{"compound": "amorphous SiO2 surface bearing 4.1 OH per square nanometer", "system": "etch step (*O)3SiF + HBr(g) → (*O)2SiBrF + *OH (HBr breaking the Si-O back bond), central Si with r(Si–F) = 1.56 Å and r(Si–O) = 1.61, 1.62, 1.63 Å before reaction, scissile bond 1.63 Å, A_cell = 1.45 nm²", "method": "rev-vdW-DF2//r²SCAN+rVV10", "remark": "r2SCAN+rVV10 missed its lab check on barriers; one patch of a glass that a learned potential made; one site of one small amorphous model; the surface is metastable, as it has a lower form", "activation barrier (from the adsorbed state) [eV]": 1.18, "transition-state energy (relative to the separated reactants) [eV]": 0.67, "reverse barrier [eV]": 1.52}